Computed values

Within RPBE, a single Fe adatom on Ti(0001) (unreacted with the surface) (remark: the same calculation in r2SCAN+rVV10 missed its lab check; the slab's magnetism may be an artefact) is found to have a binding energy against the free atom (positive if bound) of 3.86 eV.
Zn/GaN(10-10) (single adatom, bare surface) (adsorption only, no surface reaction) was studied in HSE06+D3(BJ)//r²SCAN+rVV10 (remark: the same calculation in r2SCAN+rVV10 missed its lab check), where its binding energy against the free atom (positive if bound) equals 1.10 eV.
a single Sb atom adsorbed on Ru(0001) with a monolayer of H in the fcc hollow sites (adsorption only, no surface reaction) was studied in r²SCAN+rVV10 (remark: this method missed its lab check; includes the adatoms' reaction with the surface's H), where its binding energy against the free atom (positive if bound) equals 3.37 eV.
one Nb adatom on Si(111):H (one H on each surface Si) (not restricted to non-reactive adsorption) was studied in r²SCAN+rVV10 (remark: this method missed its lab check; it reacts with the surface, and a lower structure may well be missing), where its binding energy against the free atom (positive if bound) equals 3.77 eV.
Within RPBE, In/TiC(100) (single adatom, bare surface) (adsorption only, no surface reaction) (remark: the same calculation in r2SCAN+rVV10 missed its lab check) is found to have a binding energy against the free atom (positive if bound) of 1.63 eV.
Within DFT (PBEsol), an isolated Zn adatom on the (101) surface of α-cristobalite SiO2 carrying 4.9 F atoms per nm² (adsorption only, no surface reaction) (remark: the same calculation in r2SCAN+rVV10 missed its lab check) is found to have a binding energy against the free atom (positive if bound) of 0.03 eV.
a magnesium adatom on tantalum (110) (adsorption only, no surface reaction) was studied in RPBE (remark: the same calculation in r2SCAN+rVV10 missed its lab check), where its binding energy against the free atom (positive if bound) equals 1.72 eV.
Within DFT (PBEsol), a single Ir adatom on bare Ge(100), with buckled dimers (p(2×2)) (including any reaction with the surface) (remark: the same calculation in r2SCAN+rVV10 missed its lab check; may include a change of the surface itself; an atom lies within the surface; it reacts with the surface, and a lower structure may well be missing) is found to have a binding energy against the free atom (positive if bound) of 7.89 eV.
a single Ti adatom on bare cubic TaN(100), distorted (unreacted with the surface) was studied in RPBE (remark: the same calculation in r2SCAN+rVV10 missed its lab check; the intact adatom is only metastable; a soft, vacancy-free slab, unlike the real crystal), where its binding energy against the free atom (positive if bound) equals 3.58 eV.
Within rev-vdW-DF2, an isolated Co adatom on clean wurtzite ZnO(10-10) (adsorption only, no surface reaction) (remark: the same calculation in r2SCAN+rVV10 missed its lab check) is found to have a binding energy against the free atom (positive if bound) of 2.58 eV.
Within DFT (PBEsol), a single In_ad on TiN(111) + 1 ML F (adlayer at the next N lattice positions) (adsorption only, no surface reaction) (remark: the same calculation in r2SCAN+rVV10 missed its lab check; an idealized termination) is found to have a binding energy against the free atom (positive if bound) of 0.92 eV.
a bismuth adatom on iridium (111) (adsorption only, no surface reaction) was studied in DFT (PBEsol) (remark: the same calculation in r2SCAN+rVV10 missed its lab check), where its binding energy against the free atom (positive if bound) equals 4.61 eV.
Within rev-vdW-DF2, a single Ru adatom on fluorinated α-Al2O3(0001), with 15.3 bridging F per nm² (unreacted with the surface) (remark: the same calculation in r2SCAN+rVV10 missed its lab check) is found to have a binding energy against the free atom (positive if bound) of 0.13 eV.
Within r²SCAN+rVV10, a single Ti adatom on monolayer 1T-PtSe2 (including any reaction with the surface) (remark: this method missed its lab check; an atom lies within the surface; it reacts with the surface, and a lower structure may well be missing) is found to have a binding energy against the free atom (positive if bound) of 5.61 eV.
a single Mo adatom on bare monoclinic WO3(001) (unreacted with the surface) was studied in r²SCAN+rVV10 (remark: this method missed its lab check; an atom lies within the surface; rests on an intact structure that is metastable against reacting with the surface), where its binding energy against the free atom (positive if bound) equals 4.58 eV.
Rh (isolated adatom) on ZrO2 (monoclinic, bare (-111) face) (adsorption only, no surface reaction) was studied in HSE06+D3(BJ)//r²SCAN+rVV10 (remark: the same calculation in r2SCAN+rVV10 missed its lab check; rests on an intact structure that is metastable against reacting with the surface), where its binding energy against the free atom (positive if bound) equals 2.37 eV.
Within HSE06+D3(BJ)//r²SCAN+rVV10, a single Co adatom on bare hexagonal La2O3(0001) (adsorption only, no surface reaction) (remark: the same calculation in r2SCAN+rVV10 missed its lab check) is found to have a binding energy against the free atom (positive if bound) of 1.38 eV.
Within rev-vdW-DF2, a single Pd adatom on bare β-Si3N4(0001) (unreacted with the surface) (remark: the same calculation in r2SCAN+rVV10 missed its lab check; the surface is metastable, as it has a lower form) is found to have a binding energy against the free atom (positive if bound) of 4.05 eV.
a single Mn adatom on a free monolayer of MoS2, with one top S in 16 missing (unreacted with the surface) was studied in DFT (PBEsol) (remark: the same calculation in r2SCAN+rVV10 missed its lab check), where its binding energy against the free atom (positive if bound) equals 3.83 eV.